cubic scandium sesquioxide (Ia3̄, cubic), vacancy–hydrogen defect pair (Vac_{O}–Hᵢ), charge +1, atom: O with 4 Sc at 2.02 to 2.18 Å, 4.2 Å from the defect / r2SCAN ΔSCF (remark: such values missed their lab check; the H fills the vacancy) / O 1s binding energy shift with respect to the pristine bulk: 0.39 eV / O 1s BE shift due to initial-state effects, relative to the perfect lattice: 0.38 eV / ΔE_B(O 1s) due to final-state effects (vs. the pristine host): 0.01 eV
amorphous In-Ga-O with In:Ga = 3:1, O atom (neighbours In at 2.14 Å (which has 4 O), In at 2.21 Å (6 O), In at 2.27 Å (5 O), In at 2.27 Å (6 O); 2.16 Å from the defect) at an O vacancy (charge +2; the missing O was bonded to 3 In and 1 Ga; nearest metals In at 2.1 Å, In at 2.2 Å, In at 2.6 Å, Ga at 2.6 Å and In at 3.6 Å) / LAK ΔSCF on r2SCAN geometries (remark: not checked against measurements; a learned potential made the glass; without the cell's charged background, about 0.2 eV higher per unit of positive charge) / O 1s BE shift vs. mean O BE of the defect-free film: 0.60 eV
a-HfO₂/a-SiO₂ stack, O atom (bonded to 1 O at 1.45 Å and 2 Hf at 2.21 to 2.24 Å; 2.8 Å from the defect's centre; 3.0 Å into the amorphous HfO2 from the interface) at interstitial O (charge +2; 1.8 Å into the amorphous HfO2 from the interface) in a stack / r2SCAN ΔSCF on HSE06 geometries (remark: atoms' shifts narrowly missed their lab check; one small model of the interface; includes a wider rearrangement of the stack; atoms move off their sites; a final state kept from drawing electrons into an empty level) / ΔBE(O 1s) vs. the interior mean of defect-free amorphous HfO₂: 3.17 eV
amorphous Ga₂O₃ (a-Ga₂O₃), O atom (neighbours Ga at 1.83 Å (which has 4 O), Ga at 2.01 Å (5 O), Ga at 2.10 Å (5 O); 2.22 Å from the defect) at an O vacancy (charge +2; the missing O was bonded to 3 Ga; nearest metals Ga at 1.8 Å, Ga at 2.5 Å, Ga at 2.5 Å, Ga at 2.5 Å and Ga at 3.1 Å) / HSE06 ΔSCF on r2SCAN geometries (remark: not checked against measurements; a learned potential made the glass; includes a lasting rearrangement of the glass; without the cell's charged background, about 0.2 eV higher per unit of positive charge) / O 1s BE shift vs. mean O BE of the defect-free film: 0.09 eV
amorphous In-Zn oxide (In:Zn = 2:1), O atom (of a hydroxyl; neighbours Zn at 2.05 Å (which has 4 O), In at 2.13 Å (6 O), In at 2.26 Å (5 O); H at 0.983 Å; 0.98 Å from the defect) at interstitial H (charge -1; as a hydroxyl; nearest metals In at 2.4 Å, In at 2.5 Å, Zn at 2.6 Å, In at 2.7 Å and In at 2.8 Å) / HSE06 ΔSCF on r2SCAN geometries (remark: a learned potential made the glass; it may ionize in a larger cell; metals trap two of the electrons, and in HSE06 such forms are almost never as stable as charge +1; includes a lasting rearrangement of the glass; without the cell's charged background, about 0.2 eV higher per unit of positive charge) / O 1s BE shift vs. mean O BE of the defect-free film: 1.25 eV
amorphous SiO₂ sandwiched between Ru(0001) electrodes with 1.1 additional O atoms/nm², O atom (bonded to 1 Si at 1.60 Å and 1 Ti at 1.85 Å with an angle of 140°; bonded to the added Ti; 3.4 Å into the amorphous SiO2 from the electrode's outer plane) at Ti on Si's site (2.6 Å into the amorphous SiO2 from the electrode's outer plane) in a stack / LAK ΔSCF on r2SCAN geometries (remark: atoms' shifts narrowly missed their lab check; one small model of the interface) / O 1s chemical shift relative to the same atom in the absence of the defect: -1.35 eV
amorphous Ga-Zn-O with Ga:Zn = 2:1, O atom (neighbours Ga at 1.83 Å (which has 4 O), Ga at 1.86 Å (4 O), Zn at 1.89 Å (4 O)), defect-free, quenched sample 5 / HSE06 ΔSCF on r2SCAN geometries (remark: not checked against measurements; a learned potential made the glass) / O 1s BE shift vs. mean O BE of the defect-free film: 0.14 eV
a-HfO₂/a-In₂O₃ stack, O atom (bonded to 1 H at 0.97 Å and 2 In at 2.08 to 2.19 Å; bonded to the added H; 3.2 Å into the amorphous In2O3 from the interface) at an In vacancy with added 3 H (charge +2; 3.5 Å into the amorphous In2O3 from the interface) in a stack / r2SCAN ΔSCF on HSE06 geometries (remark: atoms' shifts narrowly missed their lab check; one small model of the interface; includes a wider rearrangement of the stack) / O 1s chemical shift relative to the same atom in the absence of the defect: 1.98 eV
amorphous oxide with a metal composition of In:Ga:Zn = 1:1:2, O atom (of a hydroxyl; neighbours Ga at 1.87 Å (which has 4 O), In at 2.16 Å (5 O); H at 1.006 Å; 1.01 Å from the defect) at interstitial H (charge +1; as a hydroxyl; nearest metals Ga at 2.5 Å, Zn at 2.6 Å, Ga at 2.7 Å, In at 2.7 Å and In at 2.8 Å) / HSE06 ΔSCF on r2SCAN geometries (remark: a learned potential made the glass; includes a lasting rearrangement of the glass; without the cell's charged background, about 0.2 eV higher per unit of positive charge) / O 1s BE shift vs. mean O BE of the defect-free film: 1.26 eV
metal-insulator-metal stack (monoclinic HfO₂(001), TaN(001) electrodes), O atom (bonded to 4 Hf at 2.12 to 2.21 Å; 2.6 Å from the defect's centre; 4.6 Å into the monoclinic HfO2(001) from the electrode's outer plane) at an O vacancy (2.0 Å into the monoclinic HfO2(001) from the electrode's outer plane) in a stack / r2SCAN ΔSCF (remark: atoms' shifts narrowly missed their lab check; one small model of the interface; the stack has a lower, rebuilt form; atoms move off their sites; the shift's zero is unsure by a few tenths of an eV) / O 1s XPS chemical shift relative to the average binding energy 3–5.5 Å from the metal electrode in defect-free monoclinic HfO₂(001): 0.62 eV
bare Cu(111) surface, O atom (in C10H14CuO4; bonded to C and Cu; one of 2 alike) of the adsorbed product of the step Cu(acac)2 → Cu(acac)* + acac*, coverage 1.14 per nm² / RPBE ΔSCF on r2SCAN+rVV10 geometries (remark: not checked against measurements; the product may have lower forms) / E_B(O 1s) + Φ(adsorbate-free surface) − E_B(O 1s of O bonded to 2 H in gas-phase H₂O): -4.41 eV
bare Ni(111), O atom (in C5MoO5; bonded to C; one of 2 alike) of reacted Mo(CO)6 (split into C5MoO5 (on Ni) and CO (on Ni)), coverage 1.20 per nm² / RPBE ΔSCF on r2SCAN+rVV10 geometries (remark: not checked against measurements; other products may be lower; a charge-transfer final state, so the main line may lie higher) / O 1s XPS chemical shift (work function of the adsorbate-free surface added) from O bound to C in gas-phase molybdenum hexacarbonyl: -2.52 eV
amorphous In-Zn-O with In:Zn = 1:1, O atom (of a hydroxyl; neighbours In at 2.13 Å (which has 6 O), In at 2.24 Å (6 O); H at 0.975 Å; 0.98 Å from the defect) at interstitial H (charge +1; as a hydroxyl; nearest metals In at 2.6 Å, In at 2.6 Å, In at 2.8 Å, Zn at 2.9 Å and Zn at 3.1 Å) / LAK ΔSCF on r2SCAN geometries (remark: a learned potential made the glass; without the cell's charged background, about 0.2 eV higher per unit of positive charge) / O 1s BE shift vs. mean O BE of the defect-free film: 1.66 eV
amorphous In-Zn-O with In:Zn = 1:2, O atom (neighbours Zn at 2.00 Å (which has 3 O), In at 2.11 Å (6 O), In at 2.20 Å (6 O), Zn at 2.38 Å (4 O); 2.7 Å from the defect) at an O vacancy holding two H (charge 0; as two H on metals; the missing O was bonded to 2 In and 2 Zn; nearest metals In at 2.1 Å, Zn at 2.2 Å, Zn at 2.4 Å, In at 2.8 Å and Zn at 3.0 Å) / r2SCAN ΔSCF (remark: not checked against measurements; a learned potential made the glass; includes a lasting rearrangement of the glass) / O 1s BE shift vs. mean O BE of the defect-free film: -0.36 eV
fluorinated w-ZnO(101̄0), 11.9 F nm⁻², O atom (in C5HF6O2; bonded to C, and to 2 Zn of the surface) of reacted hexafluoroacetylacetone (enol) (split into C5HF6O2 (on Zn) and H (on O)), coverage 0.75 per nm² / PBEsol ΔSCF on r2SCAN+rVV10 geometries (remark: not checked against measurements; the surface is metastable, as it has a lower form; other products may be lower) / O 1s XPS binding-energy shift relative to O bonded to C in gaseous 1,1,1,5,5,5-hexafluoro-2,4-pentanedione: -0.45 eV
a-Al₂O₃/a-InGaZn₄O₇ stack, O atom (bonded to 1 Ga at 1.86 Å and 3 Zn at 2.00 to 2.11 Å; 3.3 Å from the defect's centre; 4.2 Å into the amorphous InGaZn4O7 from the interface) at an O vacancy (charge +2; 1.0 Å into the amorphous InGaZn4O7 from the interface) in a stack / r2SCAN ΔSCF on HSE06 geometries (remark: atoms' shifts narrowly missed their lab check; one small model of the interface; includes a wider rearrangement of the stack) / O 1s chemical shift relative to the same atom in the absence of the defect: 0.06 eV
a-InGaZnO₄ model prepared by cooling at 3 K/ps, O atom (neighbours Ga at 1.82 Å (which has 4 O), Zn at 1.94 Å (4 O), In at 2.07 Å (5 O)), defect-free, quenched sample 6 / LAK ΔSCF on r2SCAN geometries (remark: not checked against measurements; a learned potential made the glass) / O 1s BE shift vs. mean O BE of the defect-free film: -0.09 eV
amorphous oxide with a metal composition of In:Ga:Zn = 2:1:3, O atom (neighbours Ga at 1.86 Å (which has 4 O), Zn at 2.00 Å (4 O), In at 2.17 Å (6 O), In at 2.57 Å (4 O); 3.58 Å from the defect) at an O vacancy holding one H (charge -1; as H on metal; the missing O was bonded to 1 In and 2 Zn; nearest metals Zn at 1.2 Å, In at 1.8 Å, Zn at 2.0 Å, Zn at 3.2 Å and Zn at 3.3 Å) / r2SCAN ΔSCF (remark: not checked against measurements; a learned potential made the glass; it may ionize in a larger cell; metals trap two of the electrons, and in HSE06 such forms are almost never as stable as charge +1; without the cell's charged background, about 0.2 eV higher per unit of positive charge) / O 1s BE shift vs. mean O BE of the defect-free film: -0.05 eV
amorphous SiO2 on amorphous InGaZnO4 (model 2), O atom (bonded to 2 Ga at 1.88 to 1.94 Å and 1 Zn at 1.93 Å; 2.9 Å from the defect's centre; 3.5 Å into the amorphous InGaZnO4 from the interface) at an O vacancy with added 2 Cl (charge 0; 1.9 Å into the amorphous InGaZnO4 from the interface) in a stack / PBEsol ΔSCF on HSE06 geometries (remark: atoms' shifts narrowly missed their lab check; one small model of the interface; includes a wider rearrangement of the stack) / O 1s chemical shift relative to the same atom in the absence of the defect: -0.38 eV / O 1s ΔBE, initial-state part (with defect minus without, same atom): -0.55 eV / final-state contribution to the O 1s core-level shift relative to the same atom without the defect: 0.17 eV
amorphous oxide with a metal composition of In:Ga:Zn = 4:2:3, O atom (of those within 4 Å) whose 1s level changes most at an O vacancy (charge 0) / r2SCAN ΔSCF (remark: not checked against measurements; a learned potential made the glass; some sites may ionize in a larger cell; some sites include a lasting rearrangement of the glass) / mean O 1s binding energy of the 4 sites bound to 1 In, 1 Ga and 1 Zn minus that of all O atoms in the defect-free film: -0.43 eV
amorphous oxide with a metal composition of In:Ga:Zn = 10:1:1, O atom (neighbours In at 2.05 Å (which has 5 O), In at 2.09 Å (5 O), In at 2.18 Å (5 O); 2.56 Å from the defect) at an O vacancy holding one H (charge +1; as H on metal; the missing O was bonded to 3 In and 1 Ga; nearest metals Ga at 1.8 Å, In at 2.2 Å, In at 2.5 Å, In at 2.8 Å and In at 3.6 Å) / r2SCAN ΔSCF (remark: not checked against measurements; a learned potential made the glass; the structure isn't a minimum in HSE06; without the cell's charged background, about 0.2 eV higher per unit of positive charge) / O 1s BE shift vs. mean O BE of the defect-free film: 0.05 eV
4H-SiC(112̄0) with an overlayer of SiO₂, O atom (bonded to 3 Si at 1.71 to 1.87 Å; 2.3 Å from the defect's centre; 0.5 Å into the 4H-SiC from the interface) at a Si vacancy (charge +1; spin moment 1 μB; 2.2 Å into the 4H-SiC from the interface) in a stack / PBEsol ΔSCF on HSE06 geometries (remark: atoms' shifts narrowly missed their lab check; one small model of the interface; the mean of any spin-split line; includes a wider rearrangement of the stack; atoms move off their sites) / O 1s chemical shift relative to the same atom in the absence of the defect: 1.86 eV
amorphous In-Zn-O with In:Zn = 1:5, O atom (neighbours Zn at 1.86 Å (which has 3 O), Zn at 1.95 Å (4 O), Zn at 2.14 Å (4 O), In at 2.17 Å (5 O); 2.46 Å from the defect) at an O vacancy (charge +2; the missing O was bonded to 1 In and 3 Zn; nearest metals Zn at 2.0 Å, Zn at 2.2 Å, Zn at 2.5 Å, In at 2.6 Å and In at 3.3 Å) / LAK ΔSCF on r2SCAN geometries (remark: not checked against measurements; a learned potential made the glass; without the cell's charged background, about 0.2 eV higher per unit of positive charge) / O 1s BE shift vs. mean O BE of the defect-free film: 0.53 eV
hexagonal lanthanum sesquioxide (P3̄m1, trigonal), aluminum–vacancy defect pair (Al_{La}–Vac_{O}), charge 0, on the O site with 4 La at 2.37 to 2.45 Å, atom: O with 1 Al at 1.84 Å and 3 La at 2.49 to 2.57 Å, 1.8 Å from the defect / r2SCAN ΔSCF (remark: such values missed their lab check) / ΔE_B(O 1s) relative to the same site in the perfect lattice: 0.15 eV / O 1s core-level shift with respect to the site-averaged pristine bulk value: 0.28 eV / initial-state O 1s binding-energy shift with respect to the corresponding site in the pristine crystal: 0.06 eV / final-state contribution to the O 1s core-level shift relative to the same site in the perfect crystal: 0.09 eV
clean In₀.₅Ga₀.₅As(110) surface, O atom (bonded to Ru) of intact adsorbed RuO4, coverage 0.69 per nm² / PBEsol ΔSCF on r2SCAN+rVV10 geometries (remark: not checked against measurements; the alloy is an ordered stand-in; a bond of the surface opens; less sure, as electrons probably drifted into a level that the hole pulls down) / O 1s BE shift (reference: O attached to Ru in RuO₄ vapor): -3.41 eV
(101) face of alpha-cristobalite SiO₂ carrying 4.9 hydroxyls per square nanometre as single silanols, O atom (in C3NiO3; bonded to C; one of 3 alike) of the adsorbed product of the step Ni(CO)4 → Ni(CO)3* + CO, coverage 0.61 per nm² / PBEsol ΔSCF on r2SCAN+rVV10 geometries (remark: not checked against measurements; the product may have lower forms) / O 1s BE shift (reference: O attached to C in Ni(CO)₄ vapor): -1.09 eV
(001)Si/HfO₂ structure, O atom (bonded to 3 Hf at 2.02 to 2.07 Å; 3.2 Å from the defect's centre; 3.6 Å into the amorphous HfO2 from the interface) at a Si dangling bond (backed by two Si and one O) with added NH2 (charge 0; 0.4 Å into the amorphous HfO2 from the interface) in a stack / PBEsol ΔSCF on HSE06 geometries (remark: atoms' shifts narrowly missed their lab check; one small model of the interface) / ΔBE(O 1s) vs. the interior mean of defect-free amorphous HfO₂: -0.41 eV / initial-state contribution to the O 1s core-level shift relative to the mean line position inside defect-free amorphous HfO₂: -0.43 eV / total minus initial-state O 1s BE shift, both measured from the mean line inside the amorphous HfO₂ with the defect absent: 0.02 eV
amorphous In-Ga-O with In:Ga = 2:1, O atom (of a hydroxyl; neighbours Ga at 1.95 Å (which has 4 O), In at 2.33 Å (6 O), In at 2.34 Å (6 O); H at 0.978 Å; 0.98 Å from the defect) at an O vacancy holding two H (charge +2; as one H on metal and a hydroxyl; the missing O was bonded to 4 In; nearest metals In at 2.1 Å, In at 2.2 Å, In at 2.5 Å, In at 2.6 Å and Ga at 3.6 Å) / r2SCAN ΔSCF (remark: a learned potential made the glass; without the cell's charged background, about 0.2 eV higher per unit of positive charge) / O 1s BE shift vs. mean O BE of the defect-free film: 1.89 eV
bare Al(111) surface, O atom (bonded to 3 Al of the surface) of the adsorbed product of the step OMe* → O* + CH3* (earlier: OMe is adsorbed alone), coverage 0.91 per nm² / PBEsol ΔSCF on r2SCAN+rVV10 geometries (remark: not checked against measurements; the product may have lower forms) / core-level O 1s binding-energy shift (relative to O bonded to H and C in gaseous MeOH, after adding the adsorbate-free surface's work function): -3.99 eV
rock-salt magnesium monoxide, substitutional platinum on the magnesium site, charge +2, atom: O with 1 Pt at 2.05 Å and 5 Mg at 2.14 to 2.23 Å, 2.0 Å from the defect / r2SCAN ΔSCF (remark: such values missed their lab check) / O 1s binding energy shift with respect to the pristine bulk: 1.68 eV / O 1s BE shift due to initial-state effects, relative to the perfect lattice: 2.27 eV / ΔE_B(O 1s) due to final-state effects (vs. the pristine host): -0.59 eV
amorphous Ga-Zn-O with Ga:Zn = 5:1, O atom (neighbours Ga at 1.84 Å (which has 4 O), Zn at 2.04 Å (3 O), Zn at 2.06 Å (4 O), Zn at 2.10 Å (5 O); 2.65 Å from the defect) at an O vacancy (charge 0; the missing O was bonded to 1 Ga and 2 Zn; nearest metals Ga at 1.5 Å, Zn at 1.6 Å, Zn at 2.5 Å, Ga at 3.2 Å and Ga at 3.5 Å) / LAK ΔSCF on r2SCAN geometries (remark: not checked against measurements; a learned potential made the glass) / O 1s BE shift vs. mean O BE of the defect-free film: -0.12 eV
amorphous In-Ga-O with In:Ga = 1:2, O atom (of a hydroxyl; neighbours Ga at 2.08 Å (which has 5 O), Ga at 2.13 Å (5 O), In at 2.20 Å (6 O); H at 1.000 Å; 1.0 Å from the defect) at interstitial H (charge +1; as a hydroxyl; nearest metals In at 2.5 Å, In at 2.5 Å, In at 2.7 Å, Ga at 2.7 Å and Ga at 2.7 Å) / r2SCAN ΔSCF (remark: a learned potential made the glass; without the cell's charged background, about 0.2 eV higher per unit of positive charge) / O 1s BE shift vs. mean O BE of the defect-free film: 0.99 eV